Calculated properties

Within DFT (r2SCAN), rhombohedral PbNi3S2 (R-3m) is found to have a calculated band gap of 0.00 eV.